Calculated properties

formula & theory & minimum optical phonon frequency ω$_{min}$ at the Γ point (imaginary modes negative) [cm^-1] & electron-phonon coupling strength λ & electronic MFP λ$_e$ (T = 300 K) [nm] \\
\hline
fluorite-type PtGa$_2$ & DFT-PBEsol & 166.2 & 0.659 & 7.756 \\